First-principles data

Formula	Symmetry	Case	Functional	Remark	Result
N(O) substitutional point defect at the 180° domain wall with (010) wall plane in FE orthorhombic Pca2_1 HfO2	-	with the tetragonal pattern reversed and the polar layers in register, which is locally Pbca, at +1% biaxial strain across the polar axis, charge -1, defect at (0.25, 0.25, 0.25) of the non-polar parent's cell, 4-fold O site, one defect per 53 Å² of wall, wall moving with oxygen crossing the cation plane	LDA on r2SCAN+rVV10 geometries	not checked against measurements	barrier for the same area of wall without the defect 0.855 eV
(Ca, F) co-doped anatase TiO2 (1 Ca_Ti + 2 F_O in 8 f.u.)	-	lowest arrangement found, stress-free, space group P-42m, the ideal anatase cell's axes a ≤ b	PBEsol on r2SCAN+rVV10 geometries	not checked against measurements	mean Born effective charge of Ti along a 6.16 e; mean Born effective charge of Ti along b 6.16 e; mean Born effective charge of Ti along c 5.44 e; mean Born effective charge of Ca along a 2.41 e; mean Born effective charge of Ca along b 2.41 e; mean Born effective charge of Ca along c 2.90 e
amorphous InGaZnO4	-	O atom (neighbours Ga at 1.83 Å (which has 4 O), Zn at 2.07 Å (5 O), In at 2.25 Å (6 O)), defect-free, quenched sample 5, 1 eV broadening, energy scale calibrated to ZnO's measured peak	r2SCAN with a full core hole	not checked against measurements; a learned potential made the glass	peak cross-section of the O K-edge absorption (1st of 3 peaks) 1.18 Mb; peak cross-section of the O K-edge absorption (2nd of 3 peaks) 0.66 Mb; peak cross-section of the O K-edge absorption (3rd of 3 peaks) 0.33 Mb
gas-phase reaction HfCl4 + Si(CH3)(OSiH3)3 → Hf(CH3)Cl3 + SiCl(OSiH3)3	-	second reactant: a molecular model of a methyl; surface modeled: a low-k organosilicate	PBE0-D3(BJ)//ωB97X-D3(BJ)	not checked against measurements; another of the model's groups binds in the highest saddle, which may lie too low	activation enthalpy at 298 K (from separated reactants, singlet path) 123.6 kJ/mol
Co2YSi2	I4/mmm	-	RPBE	not checked against measurements	product ρλ of resistivity and mean free path (constant mean free path, along a) 16.6 ×10⁻¹⁶ Ω m²; product ρλ of resistivity and mean free path (constant mean free path, along c) 11.2 ×10⁻¹⁶ Ω m²; product ρλ of resistivity and mean free path (constant mean free path, averaged over directions) 14.3 ×10⁻¹⁶ Ω m²
TiSi2	Fddd	substrate-free layer, 0.87 nm thick, parallel to the (111) plane, with a the shortest axis and c the longest, 14 atomic layers, both faces Si-terminated and cut 0.28 Å above the next Si layer, 300 K, current along [1-10]	RPBE on rescaled r2SCAN geometries	not checked against measurements; partly reconstructed from the ideal cut	ballistic conductance per width 5.08 G₀/nm; ballistic conductance per cross-sectional area 0.449 ×10¹⁵ S/m²; ratio to the bulk's ballistic conductance per area 0.732; ratio to the bulk's conductivity (at the same constant relaxation time) 0.382
wurtzite-type GaN containing Si at 6.25% of cation sites and charge-balancing cation vacancies at 2.08% of cation sites	-	stress-free, one quasi-random Ga44Si3N48 cell, single domain	r2SCAN+rVV10	not checked against measurements	elastic constant C11 357 GPa; elastic constant C12 132 GPa; elastic constant C13 95 GPa; elastic constant C33 394 GPa; elastic constant C44 96 GPa
[CrF3(H2O)3] in aqueous solution	-	octahedral, quartet	B3LYP-D4/C-PCM with 12 explicit outer waters	-	mean bond length from Cr to F 1.901 Å; mean bond length from Cr to water 2.031 Å; number of hydrogen bonds donated to the outer waters 6; number of hydrogen bonds accepted from the outer waters 4
gas-phase reaction AlCl2(OiPr) → AlHCl2 + Me2CO	-	-	transition-state theory on CCSD(T)//PBE0-D3(BJ)	not checked against measurements; the saddle lies below the separated products	log10 of the high-pressure rate constant in s⁻¹ (200 °C) -1.2; log10 of the high-pressure rate constant in s⁻¹ (300 °C) 1.3; log10 of the high-pressure rate constant in s⁻¹ (400 °C) 3.2
bare RuAl(110)	-	surface Ru atom (bonded to 6 Al and 4 Ru, and to 2 C and Co of the adsorbate; 0.2 Å above the adsorbate-free surface's top heavy atom) beside intact adsorbed Co(CO)3(NO), coverage 1.00 per nm²	PBEsol ΔSCF on r2SCAN+rVV10 geometries	its lab check passed, but had no case like this; at best metastable, as a reacted form is lower	core-level Ru 3d5/2 binding-energy shift (relative to the substrate's own line) 0.59 eV
Ge(100)-(2×1), with one Br on each dimer atom	-	etch step (*Ge)2(*GeBr)GeBr + Br2(g) → (*Ge)2GeBr2 + *GeBr2 (Br2 breaking the Ge-Ge dimer bond), 1.28 nm² cell	r2SCAN+rVV10	this method missed its lab check on barriers; a lower path may exist	activation barrier (from the adsorbed state) 0.61 eV; transition-state energy (relative to the separated reactants) 0.35 eV; reverse barrier 0.85 eV; overall barrier (largest rise from any state to a later one) 0.61 eV
AlCu	C2/m	tungsten atom occupying an aluminum lattice site (WAl), the 4i Al site whose nearest neighbor is Cu at 2.50 Å, cell with β = 125°	DFT (PBEsol)	not checked against measurements	formation energy relative to that of W's most stable site (extreme Cu-rich limit, where a native defect costs no energy) 1.21 eV; formation energy relative to that of W's most stable site (extreme Al-rich limit, where a native defect costs no energy) 2.14 eV; formation energy relative to that of W's most stable site (chemical potentials midway between their two extremes) 1.68 eV